Computed values

Formula & Symmetry & System & Functional & Remark & Energy of substitution [eV] \\
\hline
Cs2NpBr6 & Fm-3m & K at the Cs position (K_Cs), 1 in 8 & DFT (PBEsol) & doubtful & 0.49 \\